Calculated properties

We ran HISS on an In_Au center in Au2Pt7Sr3 (space group C2/m) (site fraction 1/6) and found that its density of electronic states g(E) within roughly 0.4 eV on either side of the Fermi level is 0.383 states/eV per atom.

We ran r2SCAN+SOC on Ti5ZnSb2 (space group I4/mcm) and found that its density of electronic states g(E) within roughly 0.4 eV on either side of the Fermi level is 0.896 states/eV per atom.

We ran HSE on a neutral Cu vacancy in Pd4CuSn (space group C2/m) (36-atom cell) and found that its density of electronic states g(E) within roughly 0.4 eV on either side of the Fermi level is 0.308 states/eV per atom.

We ran GFN1-xTB (tight binding) on Ti2O3 (space group Immm) and found that its density of electronic states g(E) within roughly 0.4 eV on either side of the Fermi level is 1.380 states/eV per atom.

We ran MS2 on IrRh2Ti (space group P4/mmm) and found that its density of electronic states g(E) within roughly 0.4 eV on either side of the Fermi level is 0.775 states/eV per atom.

When a Pb_Sb center (4-fold site) in Ba2Cu4GeSb3 (space group C222) (site fraction 1/9) is calculated with r²SCAN, the density of electronic states g(E) within roughly 0.4 eV on either side of the Fermi level is 0.352 states/eV per atom.

We ran HSE on a neutral Al vacancy in Zr6AlO (space group R-3) (32-atom cell) and found that its density of electronic states g(E) within roughly 0.4 eV on either side of the Fermi level is 0.720 states/eV per atom.

When Ge2Si7Sn3 (space group Cm) is calculated with rev-vdW-DF2, the density of electronic states g(E) within roughly 0.4 eV on either side of the Fermi level is 0.114 states/eV per atom.

When Mn substituting for Ni (4-fold site) in CaLa2Ni4Ga2 (space group C2/m) (1 in 12) is calculated with r²SCAN, the density of electronic states g(E) within roughly 0.4 eV on either side of the Fermi level is 0.624 states/eV per atom, the DOS spin polarization near EF is -2.76 %, the total spin moment ms of the cell is 3.313 Bohr magnetons and the max. atomic spin moment ms is 3.728 Bohr magnetons.

We ran GFN1-xTB (tight binding) on AlB3PAs3 (space group Pm) and found that its density of electronic states g(E) within roughly 0.4 eV on either side of the Fermi level is 0.012 states/eV per atom.

We ran GGA-PBEsol on an Au_Co center (site 1 of 4) in Co4Si5 (space group P21/m) (site fraction 1/16) and found that its density of electronic states g(E) within roughly 0.4 eV on either side of the Fermi level is 0.312 states/eV per atom.

We ran AM05 on a neutral Al-on-Ga antisite in CoGa2Al6 (space group P31m) (54-atom cell) and found that its density of electronic states g(E) within roughly 0.4 eV on either side of the Fermi level is 0.289 states/eV per atom.

When the (100) surface of CuCN2 (space group Cmcm) (4.5 Å film) is calculated with r²SCAN, the density of electronic states g(E) within roughly 0.4 eV on either side of the Fermi level is 0.459 states/eV per atom.

When a neutral Al_Pt center in AlCu2Pt (space group P4/mmm) (simulation box of 32 atoms) is calculated with GGA-PBEsol, the density of electronic states g(E) within roughly 0.4 eV on either side of the Fermi level is 0.366 states/eV per atom.

We ran HSE on a neutral Ni-on-Zn antisite in Ni2ZnAl2 (space group P4/mbm) (30-atom cell) and found that its density of electronic states g(E) within roughly 0.4 eV on either side of the Fermi level is 0.220 states/eV per atom.

We ran LDA on C2OSZr4 (space group C2/m) and found that its density of electronic states g(E) within roughly 0.4 eV on either side of the Fermi level is 0.308 states/eV per atom.

When a neutral Ga vacancy (next to 6 Ru and 3 Sc) in ScRuGa (space group P-62m) (27-atom cell) is calculated with r²SCAN, the density of electronic states g(E) within roughly 0.4 eV on either side of the Fermi level is 0.554 states/eV per atom.

We ran r²SCAN on an Al_Ga center in Ga2NSc6 (space group Fm-3m) (site fraction 1/8) and found that its density of electronic states g(E) within roughly 0.4 eV on either side of the Fermi level is 0.859 states/eV per atom.

We ran GGA-PBEsol on a neutral V_As center in AsBi2In2Sr2 (space group C2/m) (simulation box of 28 atoms) and found that its density of electronic states g(E) within roughly 0.4 eV on either side of the Fermi level is 0.407 states/eV per atom.

We ran GGA-PBEsol on a neutral V_C center (site 5 of 6) in C6Nb2Ta3Ti (space group P1) (simulation box of 24 atoms) (remark: doubtful: it relaxed to a cell whose proportions differ from the given one's by over 8%) and found that its density of electronic states g(E) within roughly 0.4 eV on either side of the Fermi level is 0.328 states/eV per atom.

We ran SOGGA on Al4Co3Pt (space group P4/mmm) and found that its density of electronic states g(E) within roughly 0.4 eV on either side of the Fermi level is 0.489 states/eV per atom.

When Pt3Ni5 (space group Cmmm) is calculated with GGA-PBEsol, the density of electronic states g(E) within roughly 0.4 eV on either side of the Fermi level is 1.510 states/eV per atom, the DOS spin polarization near EF is -42.83 % and the max. atomic spin moment ms is 0.702 Bohr magnetons.

When C8Hf2Nb2Ta3Ti (space group P1) is calculated with GGA-PBEsol, the density of electronic states g(E) within roughly 0.4 eV on either side of the Fermi level is 0.302 states/eV per atom, the maximum zone-centre phonon frequency ω_max of the modelled cell is 717.2 cm-1 and the ΔH_mix relative to HfNbTi2C4 (C2/m) and HfNbTa2C4 (C2/m) is -11.53 meV atom⁻¹.

When a neutral V_Ru center (site 1 of 3) in Al6CoRu5 (space group P4/mmm) (simulation box of 24 atoms) is calculated with HISS, the density of electronic states g(E) within roughly 0.4 eV on either side of the Fermi level is 0.419 states/eV per atom.

We ran r2SCAN+rVV10 on a neutral Au_Ni center in AuGa3Ni4 (space group P4/mmm) (simulation box of 32 atoms) and found that its density of electronic states g(E) within roughly 0.4 eV on either side of the Fermi level is 0.465 states/eV per atom.

We ran LDA on BaIrIn2 (space group R3m) and found that its density of electronic states g(E) within roughly 0.4 eV on either side of the Fermi level is 0.561 states/eV per atom.

We ran HSE06+D3(BJ) on sudovikovite (platinum(IV) selenide) and found that its density of electronic states g(E) within roughly 0.4 eV on either side of the Fermi level is 0.156 states/eV per atom.

We ran r²SCAN on IrPd3Sc4 (space group P4/mmm) and found that its density of electronic states g(E) within roughly 0.4 eV on either side of the Fermi level is 0.603 states/eV per atom.

When a C_N center (next to 4 In) in AlIn4N3P2 (space group R3m) (with 16.7% carbon) is calculated with r2SCAN+SOC, the density of electronic states g(E) within roughly 0.4 eV on either side of the Fermi level is 0.134 states/eV per atom.

We ran r2SCAN+SOC on Sr2Ga6Al7Si (space group P1) (middle pair) and found that its density of electronic states g(E) within roughly 0.4 eV on either side of the Fermi level is 0.248 states/eV per atom.

When a neutral v_V center in B3V (space group C2/m) (simulation box of 24 atoms) is calculated with GGA-PBEsol, the density of electronic states g(E) within roughly 0.4 eV on either side of the Fermi level is 0.234 states/eV per atom.

When a neutral Sb_In center (site 1 of 2) in BiIn2Sb3Te9 (space group P1) (simulation box of 30 atoms) is calculated with LDA, the density of electronic states g(E) within roughly 0.4 eV on either side of the Fermi level is 0.295 states/eV per atom.